According to DFT-r2SCAN, TaFeAs (P-62m) (remark: doubtful: it relaxed to a cell whose proportions differ from the given one's by over 8%) has a density of states within about 0.2 eV of the Fermi energy of 0.372 states/eV per atom, a spin polarization P close to the Fermi level of 20.87 %, a Hill shear modulus of 80.52 GPa, a polycrystalline Young's modulus (Hill) of 212.9 GPa, an elastic stiffness coefficient c11 of 273.8 GPa and an elastic stiffness coefficient c12 of 140.2 GPa. According to HSEsol, V4WC4N (R-3m) has a density of states within about 0.2 eV of the Fermi energy of 0.379 states/eV per atom. According to DFT-r2SCAN, hexagonal Mg4IrAuIn2 (No. 187) has a density of states within about 0.2 eV of the Fermi energy of 0.344 states/eV per atom, a Hill shear modulus of 32.40 GPa, a polycrystalline Young's modulus (Hill) of 85.90 GPa, an elastic stiffness coefficient c11 of 147.7 GPa, an elastic stiffness coefficient c12 of 95.87 GPa and an elastic stiffness coefficient c13 of 38.09 GPa. At the MS0 level, rhombohedral Ti2Nb5 (No. 166) shows a density of states within about 0.2 eV of the Fermi energy of 1.662 states/eV per atom. At the LDA+SOC level, NiMoSb2 (P63/mmc) shows a density of states within about 0.2 eV of the Fermi energy of 0.487 states/eV per atom. At the DFT-r2SCAN level, famatinite Cu3SbS4 (uniaxial [110] strain of +0.8%) shows a density of states within about 0.2 eV of the Fermi energy of 0.147 states/eV per atom, a strain energy of 0.280 meV atom⁻¹ and a uniaxial stress (tension positive) of 0.645 GPa. At the DFT-HSE06 level, rhombohedral Ti2GaC (No. 160) shows a density of states within about 0.2 eV of the Fermi energy of 0.211 states/eV per atom, an average Fermi velocity of 6.144 10⁵ m/s, a Hill shear modulus of 122.1 GPa, a polycrystalline Young's modulus (Hill) of 289.6 GPa, an elastic stiffness coefficient c11 of 345.2 GPa and an elastic stiffness coefficient c12 of 73.87 GPa. At the BEEF-vdW level, tetragonal NbNi8 (No. 139) shows a density of states within about 0.2 eV of the Fermi energy of 1.224 states/eV per atom, a spin polarization P close to the Fermi level of -26.80 % and a largest local magnetic moment (spin contribution) of 0.161 Bohr magnetons. At the HSE12s level, hexagonal Pd2AgCu2In (No. 187) shows a density of states within about 0.2 eV of the Fermi energy of 0.238 states/eV per atom. According to mBEEF, hexagonal TiTaAl (No. 194) has a density of states within about 0.2 eV of the Fermi energy of 0.390 states/eV per atom. At the LAK level, tetragonal Sn2SiPTe2 (No. 115) shows a density of states within about 0.2 eV of the Fermi energy of 0.480 states/eV per atom. According to DFT-r2SCAN, tetragonal TiSn (No. 139) has a density of states within about 0.2 eV of the Fermi energy of 0.896 states/eV per atom and an average Fermi velocity of 3.441 10⁵ m/s. At the WC level, trigonal Ru7Rh2Ni (No. 156) (-4.5% biaxial strain parallel to (0001)) shows a density of states within about 0.2 eV of the Fermi energy of 0.984 states/eV per atom. At the WC level, Y2Pt5P2 (P4/mmm) (on the lattice of Y2Rh5P2) shows a density of states within about 0.2 eV of the Fermi energy of 0.317 states/eV per atom. According to MS-B86bl, tetragonal In2B3N3P2 (No. 119) has a density of states within about 0.2 eV of the Fermi energy of 0.288 states/eV per atom. At the DFT-HSE06 level, cubic ordered Hf0.5Zr0.5W2 (No. 216) (cell parameters taken from HfZrCo4) shows a density of states within about 0.2 eV of the Fermi energy of 0.293 states/eV per atom.